- In2Ga2N3Sb (R3m, #160), at 4 GPa: HSE06 computed energy gap 0.00 eV
- CdPdAu6 (I4/mmm), at 2 GPa: r2SCAN computed energy gap 0.00 eV
- V3Ag4 (P6/mmm): HSE06 computed energy gap 0.00 eV
- Li2CuP (F-43m, #216), on the lattice of Li2CuAs: PBEsol (remark: doubtful: two programs disagree under PBEsol) computed energy gap 0.86 eV
- LaGaAl3 (Fmm2, #42): PBEsol+SOC computed energy gap 0.00 eV
- HfPbO4 (Pmmm, #47), on the lattice of HfSnO4: LDA computed energy gap 0.91 eV
- PtZnAg2 (P4mm, #99): HSE06 computed energy gap 0.00 eV
- Ca3SbBr3 (Pm-3m, #221): HSE06 computed energy gap 2.50 eV
- ZnPd5Al4 (P4/mmm), on the lattice of MgPd5Al4: HISS computed energy gap 0.00 eV
- RbLi2BN2 (I4/mmm, #139): HSEsol computed energy gap 4.36 eV
- BaFe2SbAs (I4mm, #107): HSE06 computed energy gap 0.00 eV
- AuSH (P-1, #2): HSE06+D3(BJ) computed energy gap 0.99 eV